Within LDA, Pd2In3 (space group #164) is found to have a density of states within about 0.4 eV of the Fermi level of 0.285 states/eV per atom.
Within r²SCAN, MgCu6O8 (space group #225) is found to have a density of states within about 0.4 eV of the Fermi level of 0.438 states/eV per atom.
Within r²SCAN, CaAuZn3 (space group C2/c) is found to have a density of states within about 0.4 eV of the Fermi level of 0.418 states/eV per atom.
Within r²SCAN, Zn_Pt in Pt6Pd2B (space group #225) (1 of 24 replaced) is found to have a density of states within about 0.4 eV of the Fermi level of 1.072 states/eV per atom.
Ti_Ta (q = 0) in HfTi2TaN4 (space group #25) (cell size N_atoms = 32) was studied in MS2, where its density of states within about 0.4 eV of the Fermi level equals 0.393 states/eV per atom.
Ta5MoN6 (space group #174) was studied in r²SCAN+D3(BJ), where its density of states within about 0.4 eV of the Fermi level equals 0.280 states/eV per atom.
Within TM, LaAg5 (space group P6/mmm) is found to have a density of states within about 0.4 eV of the Fermi level of 0.627 states/eV per atom.
As_i (q = 0) in MnTi3C2As2 (space group #156) (cell size N_atoms = 32) was studied in PBEsol, where its density of states within about 0.4 eV of the Fermi level equals 0.505 states/eV per atom, its spin polarisation near the Fermi level equals -15.13 %, its net spin moment of the cell equals 4.788 μB and its largest spin moment on one atom equals 1.339 μB.
A neutral Si vacancy (next to 4 Ge) in Sn2Si4CGe5 (space group R3) (24-atom cell) was studied in PBEsol, where its density of states within about 0.4 eV of the Fermi level equals 0.254 states/eV per atom.
Within v2-sregTM, P_Ni (q = 0) in MgNi4P2 (space group #136) (cell size N_atoms = 28) is found to have a density of states within about 0.4 eV of the Fermi level of 0.527 states/eV per atom.
Within rev-vdW-DF2, SrGa2Al (space group #62) is found to have a density of states within about 0.4 eV of the Fermi level of 0.303 states/eV per atom.
Within v2-sregTM, MgRh6Si4 (space group #187) is found to have a density of states within about 0.4 eV of the Fermi level of 0.385 states/eV per atom.
Nb18SeS17 (space group #160) was studied in PBEsol, where its density of states within about 0.4 eV of the Fermi level equals 0.582 states/eV per atom.
Within PBEsol, Pb_In in ordered Zr3In0.5Al0.5 (space group #123) (1 of 4 replaced) is found to have a density of states within about 0.4 eV of the Fermi level of 0.939 states/eV per atom.
Within TM, Sb_Si (next to 5 Si, 4 Ta and 1 W) in TaWSi4 (space group #12) (1 of 24 replaced) is found to have a density of states within about 0.4 eV of the Fermi level of 0.240 states/eV per atom.
LaPdCuZn (space group #160) was studied in PBEsol, where its density of states within about 0.4 eV of the Fermi level equals 0.591 states/eV per atom.